bare Si(100), with buckled dimers (p(2×2)) versus dried amorphous SiO2, with strained, exposed Si and 1.4 free OH per nm², initial uptake of Si2H6 with no inhibitor, precursor partial pressure 10 Pa by transition-state theory on r2SCAN+rVV10 (no better than guessing on published processes) (remark: this method missed its lab check on sticking probabilities; first steps on ideal surfaces, not a film's selectivity; one patch of a glass that a learned potential made; the limits are for a further step that takes 1 s or no time; the slab has a lower form; this approach missed its lab check on selectivity; uptake on dried SiO2 may be too low) -> log10[r_uptake(bare Si)/r_uptake(dried SiO2)] at 500 °C (lower bound) 2.1, log10[r_uptake(bare Si)/r_uptake(dried SiO2)] at 600 °C (lower bound) 1.3, upper bound on the base-10 logarithm of the ratio of the uptake rate on adsorbate-free silicon to that on dried SiO2 at 500 °C 5.6, upper bound on the base-10 logarithm of the ratio of the uptake rate on adsorbate-free silicon to that on dried SiO2 at 600 °C 6.4